DFT results

formula & case & method & remark & log10 uptake-rate ratio, Mo(110) over InGaZnO$_{4}$, at 150 °C (lower bound) & log10(uptake rate on Mo(110) / uptake rate on InGaZnO$_{4}$) at 150 °C, upper limit \\
\hline
bare Mo(110) as against amorphous InGaZnO$_{4}$ with 6.9 × 10¹⁴ OH/cm² & initial uptake of bis(ethylbenzene)molybdenum with no inhibitor, precursor at 10 Pa & transition-state theory on r2SCAN+rVV10 (no better than guessing on published processes) & this method missed its lab check on sticking probabilities; first steps on ideal surfaces, not a film's selectivity; one patch of a glass that a learned potential made; the limits are for a further step that takes 1 s or no time; the slab has a lower form; this approach missed its lab check on selectivity; uptake on InGaZnO4 may be too low; uptake on Mo(110) may be too high & 0.0 & 8.0 \\